PtGeI6 (R-3)
functional: r²SCAN+D4
formation energy from the elements: -0.19 eV per atom

RbCu2F6 (I41/amd)
functional: r2SCAN
current spin polarization along the optimal direction: 97 %
maximum altermagnetic spin splitting: 0.55 eV
average altermagnetic spin splitting: 0.178 eV
energy by which the lowest altermagnetic ordering is favored over its best non-AM competitor: 9.2 meV per magnetic atom